DFT results

PbZrO4 (P-421m) by r2SCAN+rVV10 → magnetic moment 0.00 μB/atom
Sn2CuCoZr2 (I-42d) by r2SCAN meta-GGA → magnetic moment 0.00 μB/atom
GaHo4S3 (Pm-3m) by DFT (PBEsol) (remark: 4f moments left out) → magnetic moment 0.00 μB/atom
Nb2ScO6 (P2_1/c) by r2SCAN+rVV10 (remark: the magnetic order is undecided) → magnetic moment 0.10 μB/atom
Zr2Co2In (P4/mbm) by r2SCAN meta-GGA → magnetic moment 0.00 μB/atom
Li2Pd3Au7 (Fmmm) by r2SCAN meta-GGA → magnetic moment 0.00 μB/atom
CuZn2GaS4 (I-42m) by HSE06 hybrid DFT → magnetic moment 0.00 μB/atom
Pd3ScLi4 (Immm) by r2SCAN meta-GGA → magnetic moment 0.00 μB/atom